Calculated properties

Q: What does MGGAC give for the (1 1 0) surface plane of iron aluminum silicide Fe2AlSi (space group P4/mmm, tetragonal) (slab thickness = 7.9 Å)?
A: The net spin moment is 0.54 μ_B/atom.

Q: What does HSE06 hybrid DFT give for the (10-10) surface plane of Hf-Rh-Pd-Al compound Hf3RhPd2Al3 (space group P-62m, hexagonal) (slab thickness = 6.2 Å)?
A: The electron work function is 3.70 eV.

Q: What does r2SCAN meta-GGA give for the (10-11) surface plane of palladium nickel silicide PdNi2Si4 (space group R-3m, rhombohedral) (slab thickness = 12.6 Å)?
A: The electron work function is 4.87 eV.

Q: What does BEEF-vdW give for a neutral missing Y atom (15-fold site) in Y-Ag-Zn compound Y5AgZn2 (space group Fmmm, orthorhombic) (supercell size: 32 atoms)?
A: The electronic density of states near the Fermi level (within about 0.4 eV) is 1.244 states/eV per atom.

Task: estimate the DFT (PBEsol) result for As at the Si position in calcium platinum silicide Ca3Pt4Si2 (space group C2/m, monoclinic) (site fraction 1/6).
Answer: electronic density of states near the Fermi level (within about 0.4 eV) 0.466 states/eV per atom

Q: What does r2SCAN+D3(BJ) give for the tantalum niobium tungsten sulfide TaNb2WS8 (space group Imm2, orthorhombic)?
A: The unit-cell edge length a is 3.291 Å, the length of lattice vector b is 24.49 Å and the lattice parameter c is 5.702 Å.

Task: estimate the MACE-MPA-0 (machine-learned potential) result for Ga5AlN5P (space group Cm).
Answer: compression modulus 118 GPa

Task: estimate the HSE06 hybrid DFT result for Sc3Cu3SeS5 (space group P31m, trigonal).
Answer: calculated energy band gap 1.94 eV

Task: estimate the BEEF-vdW result for a neutral missing Pt atom (site 4 of 7) in Ru-Pt compound Ru5Pt7 (space group Cm, monoclinic) (36-site supercell, μ_Pt at the Pt-rich limit) (remark: doubtful: it includes the strain energy of another functional's geometry).
Answer: E_f 1.22 eV

Q: What does r2SCAN+rVV10 give for Cd at the Mo position in MoO3-II (site fraction 1/8)?
A: The net μ_spin per cell is 4 Bohr magnetons and the maximum atom-resolved spin moment is 1.588 Bohr magnetons.

Q: What does r2SCAN+rVV10 give for ordered Mo0.5W0.5GeSi (space group Amm2, orthorhombic)?
A: The cell volume per atom is 14.1 Å³/atom.

Q: What does DFT-LDA give for a nanosheet of ordered In0.75Ga0.25Se0.5S0.5 (space group Pm, monoclinic) (2 monolayers) (remark: doubtful)?
A: The E_vac − E_VBM is 6.13 eV.